Calculated properties

compound  functional  remark  d(ad–Ge), shortest, most stable site [Å]  perpendicular height over the clean surface's highest atom, in the most favorable site [Å]  Bader charge q in the most favorable site [e]  abs(ms) of the adatom from Hirshfeld partitioning, lowest-energy adsorption site [μB]
single adatom of Co on Ta(110) with one quarter of its top-layer sites taken by Ge  r²SCAN+rVV10  the adatom is metastable, as it's lower once it enters or rearranges the surface; the clean slab's structure differs between functionals; the added element's arrangement is assumed  2.34  1.21  -0.57  1.55